crystal; symmetry; case; theory; remark; result
Sc4TiN5; No. 139; (110) facet, 8.8 Å thick film; DFT-r2SCAN; -; work function 2.52 eV
HfCoAl2; -; thin (001)-oriented layer, thickness ≈ 13 Å, indices referred to the ordered cell, In substituted for the outermost Al; HISS; -; computed band gap 0.00 eV
MnAlSi; No. 107; Bi-on-Si substitution, on 1 of 16 sublattice sites; r2SCAN+rVV10; -; "net spin moment of the cell 1 μB; largest spin moment on one atom 0.303 μB"
dicobalt boride (Co2B); No. 140; (100) facet, 7.4 Å thick film; DFT-PBEsol; -; "mean distance to the nearest neighbour 2.029 Å; distance between the film's outermost nuclei 6.311 Å; shortest distance between two atoms 1.991 Å"
LaAu2GaSi; P4/nmm; (100) surface, 10.8 Å film; HISS; -; computed band gap 0.00 eV
V5Al2; No. 12; (100) facet, 9.1 Å thick film; OFR2; -; computed band gap 0.00 eV
Pd2Ag7; No. 189; neutral Pd on the Ag site (13-fold site), 27-atom host supercell; mBEEF; -; density of states within about 0.4 eV of the Fermi level 0.295 states/eV per atom
Cs2AuCdO; No. 2; neutral Cs monovacancy (3-fold site), 30-atom host supercell; optB88-vdW; -; density of states within about 0.4 eV of the Fermi level 0.165 states/eV per atom
Ta8Sn; No. 139; (110) facet, 6.9 Å thick film; DFT-r2SCAN; -; surface energy 3.06 J/m2
Mo2SSe3; -; nanosheet; DFT-r2SCAN; -; "computed widest gap near the Fermi level 1.570 eV; computed gap between filled and empty levels 1.570 eV"
Ta7Mo; No. 139; -; SevenNet-0 (machine-learned potential); -; "elastic constant C44 13.81 GPa; Poisson's ratio (Hill average) 0.458; longitudinal speed of sound in a polycrystal 3.805 km/s; transverse speed of sound in a polycrystal 1.064 km/s; elastic Debye temperature 138.1 K"
Cu2CdSiS4; No. 121; -; WC; doubtful: it includes the strain energy of another functional's geometry; formation energy -0.54 eV/atom
Cd6ZnSTe6; No. 1; Al-on-Cd substitution (site 3 of 6), on 1 of 12 sublattice sites; DFT-r2SCAN; -; substitution energy 1.03 eV
Li2LaBiSe4; P2/m; neutral Li vacancy (site 2 of 2), 32-atom cell, from the pure elements; MACE-MPA-0 (machine-learned potential); -; formation energy 2.23 eV
Y4InS3; No. 139; -; DFT-r2SCAN; -; volume 23.5 Å³/atom
SnGe3Si6; No. 8; neutral Si monovacancy (site 6 of 6), 30-atom supercell, referenced to the pure elements; PET-OMat-S (machine-learned potential); -; formation energy 2.81 eV
Y3AlO; No. 221; neutral O monovacancy, 40-atom supercell, referenced to the pure elements; DFT-HSE06; doubtful: it includes the strain energy of another functional's geometry; formation energy 6.57 eV
VPt5Ni6; No. 71; (001) facet, 11.3 Å thick film; DFT-PBEsol; -; surface energy 2.25 J/m2
Zr3GaN2; No. 194; As-on-N substitution, on 1 of 12 sublattice sites; DFT-r2SCAN; -; "lattice constant a 3.287 Å; lattice constant c 19.48 Å; mean distance from the doped site to its 6 nearest neighbours 2.537 Å; change in volume per atom 3.255 %"
Sc4HfAl2; No. 166; (0001) facet, 14.5 Å thick film; MS1; -; work function 2.91 eV
AgAl5; No. 164; (10-10) facet, 12.4 Å thick film; DFT-PBEsol; -; density of states within about 0.2 eV of the Fermi level 0.385 states/eV per atom
digallium pentatelluride (Ga2Te5); No. 36; nanosheet, 1-layer slab; r2SCAN+D3(BJ); -; electron affinity 3.99 eV
Zr2Nb2CN; No. 99; vanadium-on-Nb substitution (next to 4 C and 1 N), on 1 of 8 sublattice sites; HISS; -; density of states within about 0.4 eV of the Fermi level 0.362 states/eV per atom
TiPtSe3Te; No. 156; neutral Se on the Te site, 24-atom host supercell; r2SCAN+D3(BJ); -; "mean outward shift of the defect site's first shell of neighbours -0.032 Å; largest shift of a host atom 0.100 Å"
Hf4Ru7Ge6; No. 229; Y-on-Hf substitution, on 1 of 8 sublattice sites; LAK; doubtful: it includes the strain energy of another functional's geometry; substitution energy 0.08 eV
Ag2Cu3Al; -; thin (001)-oriented layer, roughly 13 angstroms thick, using the ordered phase's crystallographic axes; WC; -; work function 4.82 eV
Cr2Rh3; No. 139; neutral Cr on the Rh site (next to 4 Cr and 8 Rh), 25-atom host supercell; DFT-PBEsol; -; "density of states within about 0.4 eV of the Fermi level 1.118 states/eV per atom; spin polarisation near the Fermi level 0.65 %; net spin moment of the cell 1.761 μB; largest spin moment on one atom 1.498 μB"
CoPt5; No. 123; -; SOGGA; -; net magnetic moment 0.48 μB/atom
TiWNi2Si2; No. 11; (010) facet, 7.2 Å thick film; PET-OMat-S (machine-learned potential); -; surface energy 2.53 J/m2
In3AlAs2Sb2; No. 8; Sn-on-Sb substitution (site 3 of 4), on 1 of 8 sublattice sites; DFT-HSE06; -; computed gap between filled and empty levels 0.000 eV
GeSi2C2Sn; P63mc; Sb substituting for Sn, 1 in 8; N12; doubtful: it includes the strain energy of another functional's geometry; substitution energy 1.64 eV
Y6MnSn2; No. 189; (10-10) facet, 14.0 Å thick film; HISS; -; computed band gap 0.00 eV